| crystal | space group | system | functional | remark | result |
|---|---|---|---|---|---|
| zincblende GaP | F$\bar{4}$3m, no. 216 | Zn at the Ga position paired with a H interstitial defect, charge 0, C3v symmetry, atom: the defect's H, with 1 P and 1 Zn as neighbours | r²SCAN | - | Einstein frequency along the stiffest axis (all other atoms fixed) 2415 cm^-1; ν̃_E (intermediate-stiffness axis, all other atoms fixed) 405 cm^-1; single-atom vibrational frequency in the softest direction with all other atoms frozen 403 cm^-1 |
| amorphous Al2SiO5 | - | reaction Al-O + H2O → Al-OH + H-O of one molecule with one Al-O bond, at one 1.7 Å bond picked for a low transition state and for a low product, with the attacked Al bonded to 4 O, and the leaving O to 2 Al at an angle of 126° to the bond | PBE0-D3(BJ) on r²SCAN+rVV10 geometries | the same calculation in r2SCAN+rVV10 missed its lab check on reaction energies; a learned potential made the glass; other bonds change too; the search is unsure in glasses with a metal; the attacked bond doesn't fully break | reaction energy ΔE referenced to the isolated molecule and the bare glass, negative if favorable -1.74 eV |
| dehydrated surface of amorphous SiO$_2$ bearing strained, exposed Si centers and 1.4 free OH groups per square nanometer | - | reaction SnCl4 → SnCl3* + Cl* (opening one of the surface's Si-O bonds), A = 1.45 nm² per cell | r²SCAN+rVV10 | an unconfirmed saddle; one patch of a glass that a learned potential made; the slab has a lower form | Sn–O separation at the saddle point for the bond that forms 2.49 Å; Cl–Si separation at the saddle point for the bond that forms 2.90 Å; Sn–Cl separation at the saddle point for the bond that breaks 2.33 Å; O–Si separation at the saddle point for the bond that breaks 1.89 Å; lower bound on the magnitude of the imaginary vibrational frequency at the transition state 25 cm^-1 |
| LaO⁻ + Br dissociation channel of electron attachment to an isolated LaOBr molecule | - | - | ωB97M-V//ωB97X-D3(BJ) | not checked against measurements | thermodynamic threshold energy at 0 K 3.35 eV |
| bare TiN(100) | - | butylphosphonic acid adsorbed, 1.16 nm² cell | optB88-vdW//r²SCAN+rVV10 | not checked against measurements; the adsorbed molecule has all but reacted | energy change on adsorption of the intact molecule (negative if bound) -1.58 eV |
| 6-atom Ti cluster on a single sheet of h-BN | - | most stable cluster geometry obtained, surface reaction not included | r²SCAN+rVV10 | this method missed its lab check | energy gain per atom on clustering of isolated adatoms (positive if clustering is favorable) 1.85 eV; energy cost of splitting off one atom as an isolated adatom 2.37 eV; excess energy per atom relative to the bulk metal 2.19 eV; cluster binding energy per atom with respect to atoms in vacuum (> 0 if bound) 2.68 eV; fragmentation energy into adsorbed clusters of 4 and 2 atoms 3.66 eV; fragmentation energy into adsorbed clusters of 3 and 3 atoms 2.99 eV |
| gas-phase reaction [ScCl3]2 → 2 ScCl3 | - | - | ωB97M(2)//PBE0-D3(BJ) | not checked against measurements | dissociation enthalpy at 298 K 207.8 kJ mol⁻¹ |
| free-standing monolayer phosphorene with an S adatom | - | - | r²SCAN+rVV10 | not checked against measurements | ΔH$_f$ for q = 0 with α-S as the reservoir -0.01 eV |
| bare Mo(110) versus 4H-SiC(0001), with one H on each top Si atom | - | initial uptake of MoO2Cl2 with no inhibitor, precursor partial pressure 10 Pa | transition-state theory on rev-vdW-DF2//r²SCAN+rVV10 (no better than guessing on published processes) | this method missed its lab check on sticking probabilities; first steps on ideal surfaces, not a film's selectivity; this approach missed its lab check on selectivity; uptake on Mo(110) may be too high | log10 of the uptake rate on Mo(110) over that on H-terminated SiC (250 °C) 13.7 |
| chlorine-passivated silicon (111) surface | - | reaction AsH3(g) + Cl* → AsH2* + HCl(g) (exchange with a surface group; the two bonds swap partners) at a surface Si atom, in-plane supercell area of 1.15 nm² | r²SCAN+rVV10 | not checked against measurements | reactant adsorption energy (negative if bound) -0.15 eV; ΔE$_{rxn}$ (separated reactants → separated products) 0.35 eV; pre-desorption reaction energy E$_{rxn}$ (vs. separated reactants) 0.17 eV; E$_{des}$ of the gas-phase product 0.19 eV |
| aqueous reaction Si(CH3)3(OSi(CH3)3) + H2O → Si(OH)(CH3)3 + Si(OH)(CH3)3 | - | 1 M in pure H2O, no dissociation, no explicit solvent waters | ωB97M-V/SMD//B3LYP-D4 | checked against only a few measurements | reaction Gibbs energy Δ$_r$G at 25 °C 5.7 kJ mol⁻¹; E$_{el}$(products) − E$_{el}$(reactants) 26.1 kJ mol⁻¹ |
| amorphous InGaZnO4 of low density (5.24 g/cm³) | - | In atom (bonded to 6 O; 3.36 Å from the defect) (the higher in shift of 2 such) at an O vacancy holding two H (charge 0; as two H on metals; the missing O was bonded to 2 Ga and 1 Zn; nearest metals Ga at 1.9 Å, Zn at 2.1 Å, Ga at 2.2 Å, In at 3.4 Å and Ga at 3.7 Å) | r²SCAN | not checked against measurements; a learned potential made the glass; with the core hole its sign may differ | initial-state In 1s core-level binding energy shift relative to the In average in the defect-free film 0.14 eV; ΔE$_B$(In 1s, initial state) with respect to the same site in the defect-free cell -0.03 eV |
| Ru | P6$_3$/mmc, no. 194 | freestanding 1.22-nm-diameter nanowire oriented along the [0001] direction, 37 atoms per unit cell, T = 300 K, transport along the wire axis | PBEsol on rescaled r²SCAN geometries | not checked against measurements; functionals differ widely on its moments; the k-mesh may miscount a channel; another spin state competes | ballistic conductance at -0.2 eV relative to the Fermi level 14.6 G₀; ballistic conductance at -0.1 eV relative to the Fermi level 12.8 G₀; ballistic conductance at +0.1 eV relative to the Fermi level 12.6 G₀; ballistic conductance at +0.2 eV relative to the Fermi level 15.1 G₀ |
| Cl at a Co site of the [001] Σ5 (310) symmetric tilt grain boundary in C1 (CaF2-type) CoSi$_2$ | - | 1 solute atom per 0.89 nm² | GGA-PBEsol | not checked against measurements; the fracture surfaces are metastable | Rice-Wang change in work of separation per solute atom, solute left in its as-cleaved position (negative if embrittling) -4.57 eV |
| Rh(CH$_3$)(CO)$_2$(a) → Rh(CO)$_2$(a) + CH$_3$(a) on the rhodium (211) surface | - | - | r²SCAN+rVV10//rev-vdW-DF2 | this method puts whole depositions too far uphill; the slab's lower magnetic state isn't used | reaction energy E$_{rxn}$, non-interacting separate adsorbates -0.30 eV |
| gaseous ZnCpEt | - | name: (cyclopentadienyl)(ethyl)zinc | ωB97M-V without VV10//ωB97X-D3(BJ) | not checked against measurements | average static electronic dipole polarizability 15.5 Å³ |
| ZrBr4 adsorbed on Si-terminated ZrSi2(021) (axes c < a < b) | - | - | r²SCAN+rVV10//rev-vdW-DF2 | the same calculation in rev-vdW-DF2 missed its lab check on binding energies | harmonic free energy of adsorption at 10 Pa and 200 °C -0.34 eV; harmonic free energy of adsorption at 10 Pa and 300 °C -0.06 eV; harmonic free energy of adsorption at 10 Pa and 400 °C 0.21 eV |
| antimony-doped β-Ga$_2$O$_3$ (C2/m) at a doping level of 9.5×10²⁰ cm⁻³ (2.5% of the gallium sites) | - | periodic supercell, dopant charge state q = 0, site next to 6 O, undoped r2SCAN cell parameters, site point group m, SOC not included | TASK on r²SCAN geometries | not checked against measurements; the conduction band edge is ill-defined | shift of the lowest split CBM level upon doping -1.569 eV; fraction of conduction-band-edge spectral weight in the lowest of the split levels 24 %; doping-induced shift of the second-lowest level of the split conduction band edge 0.306 eV; spectral weight of the second-lowest CBM-derived level 75 % |
| clean InP(110) | - | reaction PH2C(CH3)3(g) → PHC(CH3)3* + H* (dissociative adsorption; PHC(CH3)3 goes to the In atom and H to the P atom) at two top atoms that surface each other across a trough (bare In and bare P), 1.47 nm² cell | r²SCAN+rVV10 | not checked against measurements | reactant adsorption energy (negative if bound) -1.17 eV; relative energy of the product (non-interacting reactants taken as zero) -0.61 eV |
| PdScSi | Pnma, no. 62 | relaxed using the r2SCAN functional, b the shortest axis and c the longest | LAK | - | average Fermi velocity 3.69 ×10⁵ m/s |
| abstraction reaction IrH(CO)$_4$ + CH$_3$ → Ir(CO)$_4$ + CH$_4$ in the gas phase | - | - | ωB97X-D3(BJ) | - | length of the reacting Ir–H bond in the first reactant 1.62 Å; MBO(Ir–H) for the reacting bond in the first reactant 0.76; Ir partial charge in the first reactant (Hirshfeld scheme) -0.02 e |
| the reaction TiF2* → TiF* + F* on Si-terminated C54-TiSi2(111) | - | - | optB88-vdW//rev-vdW-DF2 | the same calculation in rev-vdW-DF2 missed its lab check | activation barrier relative to the adsorbed reactant 0.35 eV |
| Hf-alloyed anatase TiO$_2$ with 1 Hf on the Ti sublattice per 16 formula units | - | SG P$\bar{4}$m2, σ$_{ij}$ = 0, ideal anatase axes, a ≤ b | DFT-LDA | the same calculation in PBEsol on the r2SCAN+rVV10 structure missed its lab check | optical relative permittivity parallel to a 6.70; high-frequency relative permittivity ε$_∞$ in the b direction 6.70; optical permittivity ε$_∞$ along c 6.10 |
| gas-phase dissociative ionization e⁻ + 1-C4H8 → C2H5⁺ + C2H3 + 2 e⁻ | - | parent molecule: 1-butene | PBE0-D3(BJ)//ωB97X-D3(BJ) | - | thermodynamic threshold energy at 0 K 12.29 eV |
| zincblende Si$_{0.5}$Ge$_{0.5}$ | F$\bar{4}$3m, no. 216 | B at the Ge position paired with a H interstitial defect, an ordered alloy, charge 0, C3v symmetry, local vibrational mode: the 2nd highest of 6, 2-fold degenerate | RPBE at r²SCAN's lattice | - | harmonic vibrational frequency (64-site supercell, single k-point) 660 cm^-1 |
| Pt | Fm$\bar{3}$m, no. 225 | interstitial H diffusion, at the top of the highest barrier on the 3D diffusion pathway, 6 Pt neighboring H | r²SCAN | run without spin, though r2SCAN would give the crystal moments | shortest H-Pt interatomic distance 1.79 Å; d(H–nearest ideal Pt site) 1.73 Å; H hop length 0.64 Å |
| Be-doped wurtzite GaN with 18.8% cation substitution and compensating N vacancies on 6.25% of N sites | - | no applied stress, one quasirandom Ga$_{39}$Be$_9$N$_{45}$ supercell, single-domain homogeneous reversal by way of the h-BN-type structure | HSE06 on r²SCAN+rVV10 geometries | - | calculated band-gap energy (at the transition state) 2.13 eV |
| isolated neutral Zr–Sn diatomic system | - | lowest-energy electronic solution found, classical scattering integral over the repulsive part of the pair potential, energy as E$_{CM}$ | scalar-relativistic ωB97M-V | not checked against measurements | momentum-transfer cross section at 100 eV 5.37 Å²; momentum-transfer cross section at 300 eV 3.34 Å²; momentum-transfer cross section at 1000 eV 1.86 Å²; momentum-transfer cross section at 3000 eV 0.994 Å² |
| aqueous conversion of [Si(C3H2O4)(OH)3]⁻ (trigonal bipyramidal, singlet, ligand bound by 2 carboxyl O) to [Si(C3H2O4)(OH)3]⁻ (tetrahedral, singlet, ligand bound by 1 carboxyl O) | - | ligand, in any protonation state: malonate | LC-ωPBE-D3(BJ)/SMD//B3LYP-D4 with no outer waters | not checked against measurements | ΔG° at 25 °C 5.9 kJ mol⁻¹ |
| gaseous CF2CBr | - | - | ωB97M-V//ωB97X-D3(BJ) | not checked against measurements; a ground state's spin is unsure | IP_ad 9.14 eV |
| AlH$_2$Cl on Cu(111) | - | - | detailed balance with unit sticking on rev-vdW-DF2 | this method missed its lab check on binding energies | common logarithm of the desorption rate coefficient k$_{des}$ in s⁻¹ at 200 °C 0.0; common logarithm of the desorption rate coefficient k$_{des}$ in s⁻¹ at 300 °C 2.9; common logarithm of the desorption rate coefficient k$_{des}$ in s⁻¹ at 400 °C 4.8 |
| gas-phase reaction BCl2(OiPr) → BCl2(OH) + propene | - | - | PBE0-D3(BJ) | not checked against measurements | enthalpy of activation at 298 K (one step) 221.4 kJ mol⁻¹; activation entropy ΔS‡ at T = 298 K and p = 1 bar for a single step 11 J/(mol K) |